Calculated properties

| Formula | Case | Theory | Remark | Standard Gibbs energy difference (products − reactants) at 25 °C [kJ/mol] |
|---|---|---|---|---|
| the aqueous conversion of [Zn(H3SiO4)(OH)(H2O)4] (octahedral, singlet, ligand bound by 1 O, protonated at O ×3) to [Zn(H3SiO4)(OH)(H2O)2] (tetrahedral, singlet, ligand bound by 1 O, protonated at O ×3) | balanced by liquid water; ligand, in any protonation state: silicate | LC-ωPBE-D3(BJ)/SMD//B3LYP-D4 with no outer waters | not checked against measurements | -22.2 |
| aqueous conversion of [Ce(OH)(H2O)7]³⁺ (dodecahedral, singlet) to [Ce(OH)(H2O)8]³⁺ (tricapped trigonal prismatic, singlet) | reaction balanced with liquid water | PBE0-D3(BJ)/SMD//B3LYP-D4 with no outer waters | not checked against measurements | 18.5 |